First-principles data

r²SCAN predicts that Ta5GaAlSn (Fmmm) has a lightness in the CIE L*a*b* color space of 77, a redness (a*) of 1, a color parameter b* of 1 and a CIELAB chroma of 1.
r²SCAN predicts that Co2IrGa3 (P4/mmm) has a lightness in the CIE L*a*b* color space of 74, a redness (a*) of 0.00, a color parameter b* of 4 and a CIELAB chroma of 4.